Na3SbS3 [R3c] was studied in GGA-PBE, where its volume per atom equals 24.7 Å3/atom.
KSrTaO4 [P3m1, trigonal] was studied in HSE, where its volume per atom equals 18.6 Å3/atom.
TlNO3 [Pnma, orthorhombic] was studied in r²SCAN+rVV10, where its volume per atom equals 14.9 Å3/atom.
Within r²SCAN+U, NaLiNi2F6 [R3] is found to have a volume per atom of 10.9 Å3/atom.